diffusion of Ti in bulk bcc W
functional: DFT (r2SCAN)
remark: this method missed its lab check
diffusion barrier of the Ti_WV_W pair: 1.97 eV